Simulation summary

TiHfC (space group No. 31) by DFT (r2SCAN) → volume 14.8 Å³ per atom
BSe (space group R-3m), +0.8% biaxial strain in the (0001) plane by rev-vdW-DF2 → volume 16.5 Å³ per atom
BaCu2Te2 (space group P-3m1) by DFT (r2SCAN) → volume 27.3 Å³ per atom
CaCl2-type PtO2, uniaxial strain ∥ [001]: -1.5% by DFT (PBEsol) → volume 10.6 Å³ per atom
TaSb4 (space group No. 15) by rMS-RPBEl → volume 27.9 Å³ per atom
InTlSr2Cl6 (space group No. 146) by MACE-MPA-0 (machine-learned potential) → volume 35.2 Å³ per atom
Sc2P (space group No. 129) by hybrid DFT (HSE06) → volume 18.4 Å³ per atom
Ba3NbSn2O9 (space group P-3m1) by DFT (r2SCAN) → volume 14.6 Å³ per atom